ordered Sr$_{0.25}$Ca$_{0.75}$Cu (P3m1, trigonal) was studied in DFT-HSE06, where its energy of formation equals -0.09 eV per atom.
Within DFT-HSE06, Ir$_3$Ta (Pmmn, orthorhombic) is found to have an energy of formation of -0.73 eV per atom.